According to r²SCAN+rVV10, MgInAlS4 (space group P3m1) has a crystallographic density Dx of 3.17 g cm⁻³, an energy relative to the most stable decomposition products of 50 meV per atom and a cohesive energy per atom of 4.11 eV per atom.
According to r²SCAN, BaSr2AlO4F (space group I4/mcm) has a crystallographic density Dx of 5.26 g cm⁻³, an energy relative to the most stable decomposition products of -11 meV per atom and a cohesive energy per atom of 5.75 eV per atom.
According to r²SCAN, Mg2Co2In (space group P4/mbm) has a crystallographic density Dx of 5.55 g cm⁻³, an energy relative to the most stable decomposition products of 159 meV per atom and a cohesive energy per atom of 2.96 eV per atom.
According to r²SCAN, Ag2HgSiS4 (space group Pna2_1) has a crystallographic density Dx of 5.30 g cm⁻³, an energy relative to the most stable decomposition products of -12 meV per atom and a cohesive energy per atom of 3.26 eV per atom.